Calculated properties

hydroxylated α-Al$_{2}$O$_{3}$(0001) slab carrying 15.3 bridging OH groups per square nanometre, reaction O-H* + O-Ta(NtBu)(NEt2)2* → (O)2Ta(NtBu)(NEt2)* + HNEt2 (later ligand exchange; following O-H* + Ta(NtBu)(NEt2)3 → O-Ta(NtBu)(NEt2)2* + HNEt2; the grafted Ta is bonded to one O and two OH of the surface), slab area 1.37 nm² per cell by RPBE//r²SCAN+rVV10 (remark: r2SCAN+rVV10 missed its lab check on barriers; the path ends above the lowest product, and the step's own rise may be far lower) -> overall barrier (largest rise from any state to a later one, desorption included) 0.13 eV